## tetragonal TiFePt₆ (P4/mmm)
r²SCAN results
stiffness matrix element C11: 359 GPa
stiffness matrix element C12: 202 GPa
stiffness matrix element C13: 202 GPa
stiffness matrix element C33: 357 GPa
stiffness matrix element C44: 129 GPa
stiffness matrix element C66: 131 GPa

## ScZr5N6 (C2/m)
r²SCAN results
stiffness matrix element C46: 34.0 GPa